Formula; Symmetry; System; Method; Remark; Result
orthorhombic Al4WTi; Amm2; -; GGA-PBE; -; electronic DOS in a window of about ±0.2 eV centered on the Fermi energy 0.620 states/eV per atom
tetragonal PtCo2Fe3 (110); P4/mmm; 3.9 Å slab; DFT-LDA; -; "electronic DOS in a window of about ±0.2 eV centered on the Fermi energy 0.963 states/eV per atom; spin polarisation of the electronic states near the Fermi level -62.53 %; max. atomic spin moment ms 3.054 μ_B"
tetragonal SnCuO2 (100); P4/nmm; 5.7 Å slab; GGA-PBEsol; -; electronic DOS in a window of about ±0.2 eV centered on the Fermi energy 0.400 states/eV per atom
HfTi3; Pmmm; (110) surface, 9.7 Å film; GGA-PBE; doubtful: the cells may differ in a second way, such as a distortion that only some of them made, so their differences needn't come from the stated change; electronic DOS in a window of about ±0.2 eV centered on the Fermi energy 1.577 states/eV per atom
rhombohedral Pb3Ba (0001); R-3m; 22.6 Å slab; DFT-LDA; -; electronic DOS in a window of about ±0.2 eV centered on the Fermi energy 0.495 states/eV per atom
orthorhombic Cu3Co (001); Cmcm; 3.5 Å slab; GGA-PBE; -; "electronic DOS in a window of about ±0.2 eV centered on the Fermi energy 1.085 states/eV per atom; spin polarisation of the electronic states near the Fermi level -68.66 %; max. atomic spin moment ms 1.697 μ_B"
orthorhombic Pt2GeSi (010); Pmc21; 6.0 Å slab; r2SCAN meta-GGA; doubtful; electronic DOS in a window of about ±0.2 eV centered on the Fermi energy 0.506 states/eV per atom
monoclinic NiPd3; C2/c; -; GGA-PBEsol; -; "electronic DOS in a window of about ±0.2 eV centered on the Fermi energy 1.587 states/eV per atom; spin polarisation of the electronic states near the Fermi level -64.40 %; max. atomic spin moment ms 0.988 μ_B"
φ-In2Ag (101); -; 8.9 Å slab; r2SCAN meta-GGA; doubtful; electronic DOS in a window of about ±0.2 eV centered on the Fermi energy 0.317 states/eV per atom
fcc Ba (111); -; 14.3 Å slab; GGA-PBEsol; doubtful; electronic DOS in a window of about ±0.2 eV centered on the Fermi energy 1.803 states/eV per atom
rhombohedral Sb (0001); -; 14.7 Å slab; GGA-PBE; -; electronic DOS in a window of about ±0.2 eV centered on the Fermi energy 0.104 states/eV per atom
tetragonal Cu2As (001); P4/nmm; 17.8 Å slab; GGA-PBEsol; -; electronic DOS in a window of about ±0.2 eV centered on the Fermi energy 0.415 states/eV per atom
trigonal Al3CuNi (11-20); P-3m1; 8.1 Å slab; GGA-PBEsol; doubtful; electronic DOS in a window of about ±0.2 eV centered on the Fermi energy 0.376 states/eV per atom
hexagonal PtIr3 (0001); P63/mmc; 9.0 Å slab; rVV10; doubtful; electronic DOS in a window of about ±0.2 eV centered on the Fermi energy 1.650 states/eV per atom
Heusler Co2FeGe (110); Fm-3m; 6.0 Å slab; GGA-PBEsol; -; "electronic DOS in a window of about ±0.2 eV centered on the Fermi energy 0.754 states/eV per atom; spin polarisation of the electronic states near the Fermi level -21.65 %; max. atomic spin moment ms 2.875 μ_B"
hexagonal Lu (0001); P63/mmc; 16.1 Å slab; GGA-PBEsol; -; electronic DOS in a window of about ±0.2 eV centered on the Fermi energy 2.041 states/eV per atom